Simulation summary

O at the Σ3 (111)[1-10] symmetric tilt grain boundary (coherent twin) in fcc Cu (interstitial, 6.02 solute atoms per nm²) was studied in DFT-r2SCAN, where its shortest O-Cu contact equals 2.00 angstrom, its Bader partial charge on the O solute equals -1.16 e and its change in grain boundary normal expansion with respect to the clean boundary equals 0.55 angstrom.